Formula  Symmetry  Case  Method  Remark  Result
Ba3Ru4Ga4  I-42m  neutral O interstitial, 33-atom cell  optPBE-vdW  -  calculated HOMO-LUMO gap 0.000 eV
orthorhombic InSc₂N₃  Pmmm, No. 47  neutral nitrogen self-interstitial, 24 atoms per supercell  hybrid DFT (HSE06)  -  calculated HOMO-LUMO gap 0.822 eV; net spin magnetisation per cell 1 μ_B; largest single-site spin moment (m_max) 0.263 μ_B
Mn3WO6  R-3  neutral W vacancy (site 2 of 2), 40-atom cell  DFT-PBEsol  not the ground state  calculated HOMO-LUMO gap 0.029 eV
monoclinic AlScY₆N₈  P2/m, No. 10  neutral scandium-on-yttrium antisite (site 4 of 4), 32 atoms per supercell  DFT-PBEsol  -  calculated HOMO-LUMO gap 0.130 eV
rhombohedral ordered InAs₀.₈₇₅Sb₀.₁₂₅  R3, No. 146  neutral missing indium atom (site 4 of 4), 32 atoms per supercell  r2SCAN+SOC  -  calculated HOMO-LUMO gap 0.000 eV
monoclinic Pt₂SSe₂Te  P2₁, No. 4  phosphorus at the selenium position (next to 2 Pt and 1 Te), doped with 25% phosphorus  r2SCAN-L  -  calculated HOMO-LUMO gap 0.000 eV
Ta3S5  P1  Cl substituting for S (site 7 of 10), 1 in 20  DFT-PBEsol  -  calculated HOMO-LUMO gap 0.000 eV
monoclinic CdAg₄Ge₂S₇  Cc, No. 9  zinc at the germanium position (site 2 of 2), 1-in-4 replacement  hybrid DFT (HSE06)  -  calculated HOMO-LUMO gap 0.000 eV
Sn3Si5  P-4m2  neutral Si vacancy (next to 2 Si and 2 Sn), 32-atom cell  DFT (r2SCAN)  -  calculated HOMO-LUMO gap 0.000 eV
monoclinic Ti₃Cs₄S₁₄  C2/c, No. 15  niobium at the titanium position (8-fold site), 1-in-6 replacement  hybrid DFT (HSE06)  -  calculated HOMO-LUMO gap 1.240 eV; net spin magnetisation per cell 1 μ_B; largest single-site spin moment (m_max) 0.702 μ_B
orthorhombic SnPbSeTe  Pmm2, No. 25  antimony at the tellurium position (next to 4 Pb and 2 Sn), 1-in-8 replacement  hybrid DFT (HSE06)  -  calculated HOMO-LUMO gap 0.000 eV
tetragonal HfGeS  P4/nmm, No. 129  -  MS1  -  calculated HOMO-LUMO gap 0.000 eV